{"compound": "Y-doped wurtzite Al0.75Sc0.25N with Y on 16.7% of cation sites", "system": "(0001) film, +2% epitaxial strain, one Al28Sc12Y8N48 SQS supercell", "method": "r2SCAN+rVV10", "CN_eff(N)": 3.6, "average bond distance of N to its bonded neighbors [Å]": 1.988}
{"compound": "wurtzite Al0.75Sc0.25N with Hf on 4.17% of the cation sites and C on 4.17% of the anion sites", "system": "relaxed lattice parameters and positions (zero stress), one Al34Sc12Hf2C2N46 SQS, no configurational averaging", "method": "r2SCAN+rVV10", "CN_eff(N)": 3.8, "average bond distance of N to its bonded neighbors [Å]": 1.940, "CN_eff(C)": 3.9, "average bond distance of C to its bonded neighbors [Å]": 1.995}
{"compound": "B-doped wurtzite Al0.75Sc0.25N with B on 12.5% of cation sites", "system": "relaxed lattice parameters and positions (zero stress), one Al30Sc12B6N48 SQS, no configurational averaging", "method": "r2SCAN+rVV10", "CN_eff(N)": 3.0, "average bond distance of N to its bonded neighbors [Å]": 1.804}
{"compound": "wurtzite-type Al0.75Sc0.25N substituted with calcium on 12.5% of the cation sites and compensating nitrogen vacancies on 4.17% of the nitrogen sites", "system": "relaxed lattice parameters and positions (zero stress), one Al30Sc12Ca6N46 SQS, no configurational averaging", "method": "r2SCAN+rVV10", "CN_eff(N)": 3.5, "average bond distance of N to its bonded neighbors [Å]": 1.946}
{"compound": "zinc blende GaN with Ca on 33.3% of the cation sites and Ta on 16.7% of the cation sites", "system": "stress-free, one quasi-random Ga24Ca16Ta8N48 cell", "method": "r2SCAN+rVV10", "CN_eff(N)": 3.1, "average bond distance of N to its bonded neighbors [Å]": 1.993}
{"compound": "wurtzite-type AlN with calcium substituted on 16.7% and zirconium on 16.7% of the cation sites", "system": "(0001) film, -3% epitaxial strain, one Al32Ca8Zr8N48 SQS supercell", "method": "r2SCAN+rVV10", "CN_eff(N)": 3.5, "average bond distance of N to its bonded neighbors [Å]": 1.928}
{"compound": "indium-doped zinc blende Al0.67Sc0.33N, 16.7 at.% on the cation sublattice", "system": "relaxed lattice parameters and positions (zero stress), one Al24Sc16In8N48 SQS, no configurational averaging", "method": "r2SCAN+rVV10", "CN_eff(N)": 3.8, "average bond distance of N to its bonded neighbors [Å]": 1.988}
{"compound": "(Li, V) co-doped layered hexagonal AlN with 16.7% Li and 16.7% V on the cation sites, layers held flat", "system": "relaxed lattice parameters and positions (zero stress), one Al32Li8V8N48 SQS, no configurational averaging", "method": "r2SCAN+rVV10", "remark": "an electronic state is unsure", "CN_eff(N)": 4.5, "average bond distance of N to its bonded neighbors [Å]": 1.938}
{"compound": "zinc-blende AlN co-doped with 4.17% Hf on the cation sublattice and 4.17% C on the anion sublattice", "system": "relaxed lattice parameters and positions (zero stress), one Al46Hf2C2N46 SQS, no configurational averaging", "method": "r2SCAN+rVV10", "CN_eff(N)": 4.0, "average bond distance of N to its bonded neighbors [Å]": 1.901}
{"compound": "wurtzite Ga0.75Sc0.25N with Al on 16.7% of the cation sites", "system": "stress-free, one quasi-random Ga28Sc12Al8N48 cell", "method": "r2SCAN+rVV10", "CN_eff(N)": 3.9, "average bond distance of N to its bonded neighbors [Å]": 1.967}
{"compound": "wurtzite Al0.67Sc0.33N with Si on 18.8% of the cation sites and compensating vacancies on 6.25% of the cation sites", "system": "stress-free, one quasi-random Al20Sc16Si9N48 cell", "method": "r2SCAN+rVV10", "CN_eff(N)": 3.3, "average bond distance of N to its bonded neighbors [Å]": 1.892}
{"compound": "Pbcn-HfO2 containing 12.5 at.% Ta (cation basis) and 6.25 at.% N (anion basis)", "system": "relaxed lattice parameters and positions (zero stress), one Hf28Ta4O60N4 SQS, no configurational averaging", "method": "r2SCAN+rVV10", "CN_eff(N)": 2.6, "average bond distance of N to its bonded neighbors [Å]": 1.995}